According to MACE-MPA-0 (machine-learned potential), SrCaNb$_{2}$O$_{6}$ (space group P4/mmm) has an arithmetic mean of the Voigt and Reuss shear moduli of 68.23 GPa, an aggregate Young's modulus Y (VRH) of 181.9 GPa, an elastic tensor component C$_{11}$ of 353.9 GPa, an elastic tensor component C$_{12}$ of 97.76 GPa, an elastic tensor component C$_{13}$ of 93.85 GPa and an elastic tensor component C$_{33}$ of 354.7 GPa. At the GGA-PBEsol level, LaPb$_{3}$ (space group Pm$\bar{3}$m) (on the lattice of LaSn3) shows an arithmetic mean of the Voigt and Reuss shear moduli of 35.83 GPa, an aggregate Young's modulus Y (VRH) of 94.15 GPa, an elastic tensor component C$_{11}$ of 114.6 GPa, an elastic tensor component C$_{12}$ of 69.25 GPa, an elastic tensor component C$_{44}$ of 48.69 GPa and a VRH Poisson's ratio of 0.314.